First-principles data

Crystal & Case & Method & Remark & Minimum N–C bond length [Å] & Maximum N–C bond length [Å] & Length of the N–In bond [Å] & d(H···A) of the H-bond accepted from O [Å] & Δz above the uppermost heavy atom of the adsorbate-free surface [Å] \\
\hline
α-cristobalite SiO$_{2}$(101) slab with single (Q3) silanols at a coverage of 4.9 nm⁻² & N atom (in C6H20InN3; bonded to 2 C and In; accepting an H bond from O) of reacted In(NMe2)3 (turned into C6H20InN3 (with H2 from the slab, on O)), areal coverage of 0.61 per square nanometer & r2SCAN+rVV10 & other products may be lower & 1.46 & 1.47 & 2.15 & 1.57 & 1.6 \\